Computed values

r²SCAN+rVV10 predicts that SnTi2Zn (space group Pmmm, No. 47) has a lowest optical phonon frequency at Γ (imaginary shown as negative) of 116.7 cm^-1.

GGA-PBE predicts that C2NbTa (space group R-3m, No. 166) (+3% equibiaxial strain in (0001)) has a lowest optical phonon frequency at Γ (imaginary shown as negative) of 92.16 cm^-1.

r²SCAN predicts that As2Co2TiZr (space group P-4m2, No. 115) has a lowest optical phonon frequency at Γ (imaginary shown as negative) of 141.5 cm^-1, a one-third of the trace of the high-frequency dielectric tensor of 17.47 and a static refractive index n(0) averaged over directions of 4.179.

PET-OMat-S (machine-learned potential) predicts that AsGaInSb (space group Pmm2, No. 25) (uniaxially strained by +2% along [010], zero transverse strain) has a lowest optical phonon frequency at Γ (imaginary shown as negative) of 51.15 cm^-1.